Computed values

Q: What does PBEsol give for In [I4/mmm]?
A: The density of states within about 0.2 eV of the Fermi level is 0.447 states/eV per atom and the mean Fermi velocity is 15.11 10⁵ m/s.

Task: estimate the PBEsol result for the (100) surface of NbSiAs [P4/nmm] (7.0 Å film).
Answer: density of states within about 0.2 eV of the Fermi level 0.602 states/eV per atom

Q: What does PBEsol give for the (100) surface of C54 TiSi2 [Fddd] (4.8 Å film)?
A: The density of states within about 0.2 eV of the Fermi level is 0.624 states/eV per atom.

Q: What does PBE give for the (110) surface of RuCuAl2 [P4/mmm] (4.3 Å film)?
A: The density of states within about 0.2 eV of the Fermi level is 0.629 states/eV per atom.